First-principles data

With HSE06+D3, we obtain for rhombohedral InSiTe3 in R-3, no. 148 a calculated lowest direct bandgap of 1.28 eV, a calculated band gap with SOC of 0.98 eV, a ρ_calc of 6.03 g/cm3 and a ΔE vs. competing phases of -60 meV per atom. Calculations on rhombohedral As4Ga4HgS in R3m, no. 160 with HSE06 yield a calculated lowest direct bandgap of 1.08 eV.